crystal  system  theory  remark  result
S substitutional at the Ti site of freestanding single-layer TiS₃  -  HSE06  such sites, shapes and spins missed their lab check  total magnetic moment (spin only) in charge state +1 1 Bohr magnetons; total magnetic moment (spin only) in charge state 0 0.0 Bohr magnetons; total magnetic moment (spin only) in charge state -1 1 Bohr magnetons
SiO2 on Si(001)  Si dangling bond (backed by three Si, a model of the Pb1 centre) with N in place of the Si near the interface, 0.7 Å into the Si from interface 2  HSE06  one site in one model  net spin polarization N↑ − N↓ in charge state -2 0.00 Bohr magnetons; d_min of the N atom (bond to Si, q = -2) 1.646 Å; IAO charge of the N atom, charge state -2 -1.16 e